Computed values

GaN(0001), with NH2 on three in four of the top Ga atoms and NH3 on the rest, etch step *Ga + *NH2 + HF(g) + H2O(g) → *Ga-F + H2O(g) + NH3(g) (HF turning NH2 into NH3, with H2O as the proton's relay), 1.05 nm² cell by r²SCAN+rVV10 (remark: the polar slab has an unscreened field) -> zero-point correction to the activation barrier (from an intermediate) 0.00 eV, ZPE correction to the transition-state energy (vs. separated reactants) 0.23 eV, zero-point energy correction to the co-adsorption energy of the reactant pair before reaction 0.18 eV, difference in zero-point vibrational energy between the separated products and the separated reactants 0.00 eV
Ge(100)-(2×1), with one Cl on each dimer atom, etch step (*Ge)GeCl3 + Br(g) → *Ge• + GeBrCl3(g) (Br• breaking the last Ge-Ge back bond; once the site has reacted with 2 Cl2), 1.28 nm² cell by r²SCAN+rVV10 (remark: includes the strain of a crowded layer) -> zero-point correction to the activation barrier from the adsorbed state -0.01 eV